{"formula": "4H-silicon carbide", "sg": "P6_3mc, No. 186", "case": "Mg_i, 4H structure, charge state +2, defect density 1e20 cm^-3, orientationally averaged, electron-phonon scattering not included", "xc": "PBEsol (partly with r²SCAN force constants) + T-matrix and Boltzmann transport", "remark": "the same calculation in r2SCAN missed its lab check on dopants that give free carriers; the defect's scattering is probably a little low; from a small supercell, whose images affect the defect strongly", "lattice thermal conductivity κ_L at 300 K with the defect modeled as a massless force-constant perturbation [W m⁻¹ K⁻¹]": 297}
{"formula": "monoclinic gallium(III) oxide", "case": "nearest-neighbor C_O–Cl_O pair, charge state +1, at the O site coordinated by 3 Ga at 1.84–1.94 Å", "xc": "r2SCAN", "remark": "such values missed their lab check, which had only other elements", "Ga 2p initial-state CLS (binding-energy scale, perfect-crystal reference) of one atom at a distance of 1.4 Å from the defect centre [eV]": 0.50, "Ga 2p initial-state CLS (binding-energy scale, perfect-crystal reference) of one atom at a distance of 2.3 Å from the defect centre [eV]": 0.08, "Ga 2p initial-state CLS (binding-energy scale, perfect-crystal reference) of one atom at a distance of 2.6 Å from the defect centre [eV]": 0.60, "Ga 2p initial-state CLS (binding-energy scale, perfect-crystal reference) of one atom at a distance of 3.0 Å from the defect centre [eV]": 1.12, "Ga 2p initial-state CLS (binding-energy scale, perfect-crystal reference) of one atom at a distance of 3.2 Å from the defect centre [eV]": 0.03, "Ga 2p initial-state CLS (binding-energy scale, perfect-crystal reference) of one atom at a distance of 3.4 Å from the defect centre [eV]": 0.76}
{"formula": "gas-phase reaction AlMe2(NHiPr) → AlHMe2 + HN=CMe2", "xc": "PBE0-D3(BJ)", "remark": "not checked against measurements", "298 K reaction enthalpy [kJ/mol]": 179.9, "entropy of reaction at 298 K and 1 bar [J/(mol K)]": 173}
{"formula": "amorphous TiO2 with 4.1 OH/nm²", "case": "reaction O-H* + MoO2Cl2 → O-MoO2Cl* + HCl at a full inhibitor layer of butylphosphonic acid (bound by BuPO3H2 + OH* → PC4H10O3* + H2O; 3.4 per nm²), less one molecule per cell,, 1.46 nm² periodic slab, gas held at 10 Pa", "xc": "transition-state theory on optB88-vdW//r²SCAN+rVV10", "remark": "not checked against measurements; a lower path may exist; an unconfirmed saddle; one patch of a glass that a learned potential made; the reference layer relaxed to a lower form; the separated products may be too high; with estimated vibrations", "log10(net TOF / s⁻¹) at 250 °C, without competing reactions": -7.1, "log10(net TOF / s⁻¹) at 400 °C, without competing reactions": -5.1, "log10(net TOF / s⁻¹) at 550 °C, without competing reactions": -3.8}
{"formula": "the reaction SiHCl3* → SiCl3* + H* on Co/Si-terminated CoSi2(110)", "xc": "harmonic transition-state theory on rev-vdW-DF2", "remark": "this method missed its lab check on barriers; it probably has a faster way to split; no saddle was found on the path", "log₁₀(k_−1/s⁻¹), reverse step, per site with θ = 1 for each reacting adsorbate, T = 300 °C": 5.5, "log₁₀ of the surface reaction probability per collision from the gas phase at 300 °C": -0.2}
{"formula": "reaction Cu(hfac)* + H* → Cu* + Hhfac* on Cu(111)", "case": "Hhfac: hexafluoroacetylacetone (enol), hfac: hexafluoroacetylacetonate", "xc": "rev-vdW-DF2", "remark": "this method puts whole depositions too far uphill", "ΔE of reaction with adsorbates at infinite separation [eV]": 0.73}
{"formula": "α-SiO2(0001) (quartz) with 9.7 geminal Si–OH groups per nm²", "case": "Cl atom (bonded to Ta; Cl-Ta 2.31 Å; one of 4 alike) of intact adsorbed TaCl5, θ = 0.70 nm⁻²", "xc": "r²SCAN on r²SCAN+rVV10 geometries", "atoms-in-molecules (AIM) charge on Cl in the ground state [e]": -0.51, "final-state partial charge on Cl from Bader analysis, including the charge of the core hole [e]": 0.10, "Bader electron gain ΔN of the adsorbate in response to core ionization (overestimates the transferred charge)": 0.08, "difference between the highest and lowest initial-state Cl 2p3/2 shifts of like atoms [eV]": 0.08}
{"formula": "reaction IrH(PF3)4* + H* → Ir(PF3)4* + H2* on the Al/Ir-terminated IrAl(110) surface", "xc": "harmonic transition-state theory on optB88-vdW//rev-vdW-DF2", "remark": "the same calculation in rev-vdW-DF2 missed its lab check on barriers; only an estimate, as no saddle converged", "lg(k_f/s⁻¹) at 200 °C, site-normalised, unit coverages": -10.4, "lg(k_f/s⁻¹) at 300 °C, site-normalised, unit coverages": -6.6, "lg(k_f/s⁻¹) at 400 °C, site-normalised, unit coverages": -3.9, "log₁₀(k_−1/s⁻¹), reverse step, per site with θ = 1 for each reacting adsorbate, T = 300 °C": -7.4}
{"formula": "the gas-phase dissociative ionization e⁻ + TiF(NH3) → TiF⁺ + NH3 + 2 e⁻", "xc": "PBE0-D3(BJ)//ωB97X-D3(BJ)", "remark": "not checked against measurements; a ground state's spin is unsure", "thermodynamic threshold (T = 0 K) [eV]": 7.98}
{"formula": "gaseous BH3(NH3)", "case": "name: amminetrihydridoboron", "xc": "B2GP-PLYP-D3(BJ)//ωB97X-D3(BJ)", "remark": "not checked against measurements", "first vertical ionization energy [eV]": 10.64, "adiabatic ionization potential [eV]": 9.12}
{"formula": "β-Si3N4(0001) slab functionalized with F (6.0 nm⁻²) and NH (6.0 nm⁻²), with HF subsequently adsorbed at 0.7 nm⁻²", "case": "reaction HF(g) → HF(surface, split or whole), cell area 1.50 nm²", "xc": "HSE06//r²SCAN+rVV10", "remark": "not checked against measurements", "mean reaction energy between zero coverage and this coverage [eV]": -0.19}
{"formula": "monoclinic HfO2", "sg": "P21/c", "case": "N on O's site, on the O site with 3 Hf neighbours at a mean 2.08 Å, net spin 1 μB at charge 0 and 0 μB at charge -1, in a metastable form at charge -1", "xc": "DD-r²SCAN", "remark": "one charge is never the lowest (negative U); the host also self-traps holes; from an extrapolated curve; such barriers missed their lab check, and real ones can be far lower", "hole capture barrier E_b (classical, CCD, initial charge state q = -1) [eV]": 0.50}
{"formula": "gaseous CFCl2I", "case": "name: dichlorofluoroiodomethane", "xc": "ωB97X-D3(BJ)", "zero-point vibrational energy (ZPVE) [eV]": 0.289, "lowest harmonic vibrational frequency [cm-1]": 182, "harmonic wavenumber of the highest-frequency mode [cm-1]": 1103}
{"formula": "underdense amorphous InGaZnO4 of density 5.24 g/cm³", "case": "In atom (neighbours O at 2.11, 2.13, 2.14, 2.17, 2.24 and 2.26 Å; nearest metal In at 2.98 Å; 3.39 Å from the defect) at interstitial H (charge 0; as H on metal; nearest metals Zn at 1.7 Å, Zn at 2.3 Å, Zn at 2.9 Å, Ga at 3.1 Å and In at 3.4 Å)", "xc": "HSE06 on r²SCAN geometries", "remark": "a learned potential made the glass; this form is never the stable one in HSE06", "s-like net spin within the atom's PAW radius [electrons]": -0.001, "p-electron spin moment of the atom within its PAW sphere [electrons]": -0.001, "d contribution to the atomic spin moment inside the PAW sphere [electrons]": 0.000}
{"formula": "Si-terminated C49-TiSi2(021) (lattice parameters a < c < b) covered with atomic oxygen", "case": "A = 1.36 nm²", "xc": "RPBE//rev-vdW-DF2", "remark": "not checked against measurements; lies above a mixture of thinner and denser layers in rev-vdW-DF2", "E_f per adsorbate at 5.9 nm⁻² (average, referenced to O2(g)) [eV]": -3.23, "E_f per adsorbate at 7.4 nm⁻² (average, referenced to O2(g)) [eV]": -3.17}
{"formula": "adsorbate-free Ru(0001)", "case": "O atom (in O2Ru; bonded to Ru) of reacted RuO4 (split into O2Ru (on Ru) and 2 × O (on Ru)), θ = 0.99 nm⁻²", "xc": "r²SCAN+rVV10", "remark": "other products may be lower", "internuclear distance of the oxygen-ruthenium bond [Å]": 1.67, "perpendicular height above the outermost heavy atom of the adsorbate-free substrate [Å]": 3.3}